DFT results

compound & space group & functional & result \\
\hline
Au2GeTe3 & Cmc21 & r2SCAN+rVV10 & barycentre of the filled part of the Te 5s band referenced to the Fermi energy -12.16 eV; occupation n_5p per Te atom 4.3; barycentre of the filled part of the Te 5p band referenced to the Fermi energy -3.76 eV \\
La$_4$GeAs$_2$S & P2/m & r2SCAN+rVV10 & barycentre of the filled part of the Ge 4p band referenced to the Fermi energy -0.88 eV; occupation n_4s per As atom 1.5; barycentre of the filled part of the As 4s band referenced to the Fermi energy -9.91 eV; occupation n_4p per As atom 3.8; barycentre of the filled part of the As 4p band referenced to the Fermi energy -1.97 eV; occupation n_3p per S atom 4.7 \\